First-principles data

Task: estimate the PBEsol result for a neutral O vacancy (V_{O}) (site 2 of 6) in tungsten rhenium oxide WReO6 (space group Cmmm) (24-atom cell).
Answer: density of states within about 0.4 eV of the Fermi energy 0.327 states/eV per atom

Task: estimate the WC result for Ge incorporated on the Si sublattice (Ge_{Si}) in beryllium nickel silicide Be4NiSi (space group F-43m) (1 in 8) (remark: doubtful).
Answer: density of states within about 0.4 eV of the Fermi energy 0.236 states/eV per atom

Q: What does MS2 give for CoNi3Si8 (space group Pm-3m)?
A: The density of states within about 0.4 eV of the Fermi energy is 0.189 states/eV per atom.

Q: What does PBEsol give for Y3Sb2P (space group Immm)?
A: The density of states within about 0.4 eV of the Fermi energy is 0.186 states/eV per atom, the intraband plasma frequency ωp (isotropic average) is 2.725 eV, the bulk resistivity × MFP, directional mean is 46.92 10⁻¹⁶ Ω m² and the energy of mixing ΔE_mix (reference states: YSb and YP, both in space group Fm-3m) is 46.92 meV atom⁻¹.

Task: estimate the PBEsol result for Sn incorporated on the Sb sublattice (Sn_{Sb}) (next to 6 Sb) in bismuth antimonide BiSb3 (space group R3m) (1 in 21).
Answer: density of states within about 0.4 eV of the Fermi energy 0.249 states/eV per atom

Q: What does r²SCAN+SOC give for a neutral Nb vacancy (V_{Nb}) in TaNbAl6 intermetallic (space group Cmmm) (under -0.75% of biaxial strain in the (010) plane ({001} on the underlying tetragonal axes), 32-atom cell)?
A: The density of states within about 0.4 eV of the Fermi energy is 0.225 states/eV per atom.

Task: estimate the PBEsol result for Ni6AuCu2Sn3 intermetallic (space group P-3m1).
Answer: density of states within about 0.4 eV of the Fermi energy 0.538 states/eV per atom

Task: estimate the PBE result for a neutral Fe vacancy in LaFeSi (space group P4/nmm) (24-atom cell).
Answer: density of states within about 0.4 eV of the Fermi energy 0.880 states/eV per atom